NaCaAsO4 in I-4, No. 82
functional: SevenNet-0 (machine-learned potential)
bulk modulus: 37 GPa